Calculated properties

Task: estimate the PBEsol result for LuPd2Sn [Fm-3m].
Answer: bulk modulus 133 GPa

Q: What does GW (G0W0 from LDA) give for B2NP [P-4m2] (+4.5% uniaxial strain along [001], other dimensions held)?
A: The calculated direct gap E_g,dir is 1.803 eV.